At the r2SCAN level, NbVC2 [R-3m] shows a density of states within about 0.2 eV of the Fermi level of 0.424 states/eV per atom and a mean Fermi velocity of 4.879 10⁵ m/s.